{"formula": "unimolecular gas-phase decomposition of ZnCl2(PH3) to ZnCl2 + PH3", "xc": "PBE0-D3(BJ)//ωB97X-D3(BJ)", "remark": "not checked against measurements", "bond dissociation energy (BDE) at 0 K [eV]": 0.46}
{"formula": "hydroxylated α-cristobalite SiO2(101) with 4.9 single silanols per nm²", "case": "reaction O-Hf(NEtMe)3* → O-Hf(NEtMe)(NMeCHMe)* + HNEtMe (hydrogen transfer between ligands; following O-H* + Hf(NEtMe)4 → O-Hf(NEtMe)3* + HNEtMe; the grafted Hf is bonded to one O and one OH of the surface), 1.63 nm² cell", "xc": "r²SCAN+rVV10", "TS distance between the H and N atoms that become bonded [Å]": 1.31, "TS distance between the Hf and C atoms that become bonded [Å]": 2.36, "R(C-H) in the transition-state geometry, bond broken [Å]": 1.48, "R(Hf-N) in the transition-state geometry, bond broken [Å]": 2.22, "lower limit of the transition-state imaginary frequency [cm^-1]": 1312}